{"compound": "Na2FeC5N6H4O3", "space_group": "Pnnm", "method": "DFT-PBEsol", "remark": "doubtful", "harmonic average of the effective mass of holes over crystal directions [m₀]": 5.355}
{"compound": "tetragonal hafnium oxide", "system": "+1.6% uniaxial strain along [110]", "method": "GLLB-SC", "remark": "doubtful", "harmonic average of the effective mass of holes over crystal directions [m₀]": 1.825}
{"compound": "ordered K0.6Na0.4Br", "space_group": "I4/mmm", "system": "on the lattice of K3In2Br5", "method": "DFT-PBEsol", "harmonic average of the effective mass of holes over crystal directions [m₀]": 1.484}
{"compound": "zinc aluminum tin nitride (ZnAl2SnN4)", "space_group": "I-42m", "method": "optPBE-vdW", "harmonic average of the effective mass of holes over crystal directions [m₀]": 0.433, "polycrystalline shear modulus in the Voigt-Reuss-Hill approximation [GPa]": 88.71, "E_VRH [GPa]": 224.7, "elastic stiffness c11 [GPa]": 226.6, "elastic stiffness c12 [GPa]": 126.5}
{"compound": "CdBH5", "space_group": "C2/c", "method": "GLLB-SC", "remark": "doubtful", "harmonic average of the effective mass of holes over crystal directions [m₀]": 1.231}
{"compound": "lanthanum tin bismuth oxide (LaSn2BiO6)", "space_group": "R-3", "system": "+1% uniaxial strain along [11-20]", "method": "DFT (r2SCAN)", "remark": "doubtful", "harmonic average of the effective mass of holes over crystal directions [m₀]": 1.543}
{"compound": "C4H20B4F2N2O6", "space_group": "P-1", "system": "at 3 GPa", "method": "r2SCAN+D3(BJ)", "remark": "doubtful", "harmonic average of the effective mass of holes over crystal directions [m₀]": 5.583}
{"compound": "Sb2S2Se", "space_group": "R-3m", "method": "r2SCAN+D4", "remark": "doubtful", "harmonic average of the effective mass of holes over crystal directions [m₀]": 1.111}
{"compound": "Pt2AgS4", "space_group": "P2/m", "method": "DFT (r2SCAN)", "harmonic average of the effective mass of holes over crystal directions [m₀]": 0.775}
{"compound": "magnesium lanthanum tantalum oxide (Mg2LaTaO6)", "space_group": "R-3", "system": "+3% uniaxial strain along [11-20], other dimensions held", "method": "hybrid DFT (HSE06)", "remark": "doubtful", "harmonic average of the effective mass of holes over crystal directions [m₀]": 2.555}
{"compound": "monoclinic scandium oxyfluoride", "space_group": "P21/c", "system": "+2% biaxial strain in the (001) plane", "method": "DFT (r2SCAN)", "remark": "doubtful", "harmonic average of the effective mass of holes over crystal directions [m₀]": 1.554, "E_strain [meV per atom]": 7.533}
{"compound": "TiNBr (titanium nitride bromide)", "space_group": "R-3m", "system": "-0.75% biaxial strain in the (0001) plane", "method": "TASK", "harmonic average of the effective mass of holes over crystal directions [m₀]": 1.139}
{"compound": "NiCs2BrCl5", "space_group": "I4mm", "system": "+1.2% biaxial strain in the (001) plane", "method": "MS0", "remark": "doubtful", "harmonic average of the effective mass of holes over crystal directions [m₀]": 2.123}
{"compound": "InAl3P2SbAs", "space_group": "Cm", "system": "+2% biaxial strain in the (100) plane, other dimensions held", "method": "DFT (r2SCAN)", "harmonic average of the effective mass of holes over crystal directions [m₀]": 0.243, "E_strain [meV per atom]": 10.23, "mean in-plane stress σ_∥ (positive = tensile) [GPa]": 3.232}
{"compound": "indium gallium scandium antimonide (InGaSc5Sb7)", "space_group": "R3m", "method": "DFT-PBEsol", "remark": "doubtful: the gap is so narrow that the bands may be inverted", "harmonic average of the effective mass of holes over crystal directions [m₀]": 0.230}
{"compound": "lanthanum nickel cadmium oxide (La2NiCdO6)", "space_group": "R-3", "method": "rSCAN", "harmonic average of the effective mass of holes over crystal directions [m₀]": 1.820}
{"compound": "La3CuSiS7", "space_group": "P63", "method": "DFT (r2SCAN)", "harmonic average of the effective mass of holes over crystal directions [m₀]": 1.607}
{"compound": "CdTiN2", "space_group": "P3m1", "system": "on the lattice of ZnTiN2", "method": "rVV10", "harmonic average of the effective mass of holes over crystal directions [m₀]": 0.424}
{"compound": "Tl2SeCl4Br2", "space_group": "I4/mmm", "system": "+3% biaxial strain in the (001) plane", "method": "SCAN", "harmonic average of the effective mass of holes over crystal directions [m₀]": 1.762}
{"compound": "calcium indium iodide (CaInI3)", "space_group": "R3m", "method": "DFT-PBEsol", "remark": "doubtful", "harmonic average of the effective mass of holes over crystal directions [m₀]": 1.077}
{"compound": "C3H6S", "space_group": "P21/c", "method": "HISS", "remark": "doubtful", "harmonic average of the effective mass of holes over crystal directions [m₀]": 3.844}
{"compound": "lutetium scandium aluminum oxide (Lu2ScAlO6)", "space_group": "C2/m", "system": "+1.5% uniaxial strain along [010]", "method": "DFT (r2SCAN)", "harmonic average of the effective mass of holes over crystal directions [m₀]": 1.359, "E_strain [meV per atom]": 2.101, "uniaxial stress (+ tensile, − compressive) [GPa]": 4.002}
{"compound": "BaHfN2O8", "space_group": "P-3m1", "method": "DFT (LDA)", "remark": "doubtful", "harmonic average of the effective mass of holes over crystal directions [m₀]": 2.479}
{"compound": "CS2", "space_group": "Pnma", "method": "rev-vdW-DF2", "harmonic average of the effective mass of holes over crystal directions [m₀]": 2.234}
{"compound": "cesium tantalum vanadium nitride (Cs4TaV3N8)", "space_group": "P-4m2", "system": "on the lattice of Cs4TaNb3N8", "method": "OFR2", "remark": "doubtful", "harmonic average of the effective mass of holes over crystal directions [m₀]": 0.325}
{"compound": "In3Al2P5", "space_group": "R3m", "system": "-3% biaxial strain in the (11-20) plane", "method": "optPBE-vdW", "harmonic average of the effective mass of holes over crystal directions [m₀]": 0.266}
{"compound": "C2H12Ga2N2", "space_group": "P21/c", "system": "at 2 GPa", "method": "r2SCAN+D3(BJ)", "remark": "doubtful", "harmonic average of the effective mass of holes over crystal directions [m₀]": 2.135}
{"compound": "langasite-type Sr3Al3Si2NbO14", "method": "DFT (LDA)", "remark": "doubtful", "harmonic average of the effective mass of holes over crystal directions [m₀]": 2.706}
{"compound": "CaN6", "space_group": "Fddd", "system": "-3.6% biaxial strain in the (100) plane", "method": "DFT (r2SCAN)", "remark": "doubtful", "harmonic average of the effective mass of holes over crystal directions [m₀]": 4.018}
{"compound": "ordered Sn0.8Ge0.2S0.2Se1.8", "space_group": "Cm", "method": "r2SCAN+D3(BJ)", "harmonic average of the effective mass of holes over crystal directions [m₀]": 0.414}
{"compound": "HfPt2S6", "space_group": "P-31m", "method": "MN15-L", "harmonic average of the effective mass of holes over crystal directions [m₀]": 0.741}
{"compound": "C8H6ClN", "space_group": "P-1", "method": "r2SCAN+D3(BJ)", "remark": "doubtful", "harmonic average of the effective mass of holes over crystal directions [m₀]": 8.193}